DyRh2Ge2 (I4/mmm) was studied in r²SCAN, where its volume equals 17.3 Å³ per atom. Sr2PBr (#166) was studied in r²SCAN+rVV10, where its mass per unit volume equals 3.78 g cm⁻³, its decomposition energy ΔEd (compound minus competing phases) equals -58 meV/atom and its E_coh per atom equals 4.05 eV atom⁻¹.